DFT results

MgO, palladium dopant on a magnesium site (Pd_{Mg}), defects of charge +2 at 1×10²⁰ cm⁻³, 300 K, single-mode relaxation time approximation, no scattering by free electrons or holes by r²SCAN + T-matrix and Boltzmann transport (remark: this method missed its lab check on dopants that give free carriers; the defect's scattering is probably a little low) => phonon frequency (below which 50% of the heat is carried) 6.1 THz, phonon mean free path (below which 50% of the heat is carried) 25 nm